DFT results

Within r²SCAN+rVV10, Al2(SO4)(OH)3Cl·6H2O [C2/c] is found to have a mean Bader atomic volume of aluminum of 3.2 Å^3, a mean Bader atomic volume of hydrogen of 1.7 Å^3, a mean Bader atomic volume of sulfur of 3.6 Å^3, a mean Bader atomic volume of chlorine of 31.7 Å^3 and a mean Bader atomic volume of oxygen of 16.3 Å^3.
Within r²SCAN, Cr5N6 [#193] is found to have a Re εr at 633 nm wavelength of 14 and an imaginary part of the relative permittivity at 633 nm of 20.
CeRhGe [Pnma] was studied in r²SCAN, where its reflectance at 450 nm equals 47 %, its reflectance at 550 nm equals 49 %, its reflectance at 633 nm equals 49 % and its reflectance at 650 nm equals 49 %.
Within r²SCAN, Hf2ZrFe4As4 [#6] is found to have a magnetic moment per atom of 0.00 μ_B/atom.
Tl2FeSnF6 [#59] was studied in r²SCAN+U, where its paramagnetic Curie–Weiss temperature equals -3.9 K.
Within r²SCAN, Yb(BH4)2 [#84] is found to have an enthalpy of formation of -0.37 eV atom⁻¹.
Within r²SCAN, V2CoGa [#123] is found to have a NN Co–Ga separation of 2.56 Å and a V–V nearest-neighbor distance of 2.56 Å.
Within r²SCAN+rVV10, K4SnBr6 [R-3c] is found to have a VBM-referenced center of mass of the occupied Br 4p partial DOS of -2.21 eV.
TiCoIn [#189] was studied in r²SCAN, where its lightness (L*) equals 81, its color coordinate a* equals -1, its b* (CIELAB color) equals 0.00 and its chroma C* equals 1.
HgZnS2 [#8] was studied in HSE06, where its calculated min. direct gap equals 1.52 eV, its calculated energy gap including spin-orbit interaction equals 1.52 eV and its calculated min. direct gap (incl. SOC) equals 1.52 eV.
ScCu2Au8 [#12] was studied in r²SCAN, where its cell volume per atom equals 16.6 Å^3/atom.
Within r²SCAN, Ca5Rh12Ga7 [R-3m] is found to have a mean Bader atomic volume of calcium of 13.5 Å^3, a mean Bader atomic volume of rhodium of 20.8 Å^3 and a mean Bader atomic volume of gallium of 13.7 Å^3.